Compound, Symmetry, Case, Functional, Remark, Result, lab value
palladium(II) bromide, C2/c, -, DFT (PBE), doubtful: it includes the strain energy of another functional's geometry, heat of formation -0.39 eV/atom, "PdBr2 (P21/c): formation enthalpy -104.6 kJ/mol (single crystal, 298 K)"
Se1 Te1 W1, -, "nanosheet, 2L, θ = 0°, Se-over-hollow registry", PBE+D3(BJ), -, bilayer binding energy 0.568 J/m², -